(101) surface of α-cristobalite SiO2 with a single-silanol density of 4.9 nm⁻², In atom (bonded to 2 C and Cl, and to O of the surface) of intact adsorbed InMe2Cl, areal coverage of 0.61 per square nanometer
functional: PBEsol ΔSCF on r²SCAN+rVV10 geometries
remark: not checked against measurements
core-level In 3d5/2 binding-energy shift (relative to In bonded to 2 C and Cl in gaseous InMe2Cl): -0.87 eV

C-type (bixbyite) In2O3(111) without adsorbates, surface In atom (bonded to 4 O, and to Cl of the adsorbate; 0.8 Å below the adsorbate-free surface's top heavy atom) beside reacted TiCl4 (split into Cl3Ti (on In and O) and Cl (on In)), areal coverage of 0.56 per square nanometer
functional: r²SCAN ΔSCF on r²SCAN+rVV10 geometries
remark: its lab check passed, but had no case like this; other products may be lower
indium 3d5/2 core-electron binding energy shift (ΔCEBE) from the same level in the substrate: 0.24 eV
initial-state term of ΔE_B(In 3d5/2) relative to the substrate line: 0.17 eV
In 3d5/2 XPS shift due to final-state effects, measured from the substrate's own peak: 0.07 eV